Computed values

Task: estimate the rev-vdW-DF2 result for the band of the antisymmetric Si-C stretch of CH3 bonded to Si (mixed with the rock of CH3 bonded to Si; one mode per cell) at the reacting site before the step O-SiMe3* + GaMe3 → O-GaMe2* + SiMe4 (earlier: SiMe3(NMe2) binds at O-H and loses NMe2 as HNMe2) on alpha-cristobalite SiO2 (101) surface carrying 4.9 × 10¹⁴ single silanols/cm² (1.6 nm² supercell) (remark: not checked against measurements; less sure, as it couples to atoms that were held).
Answer: infrared intensity (per cell, field normal to the surface) 0.1 km/mol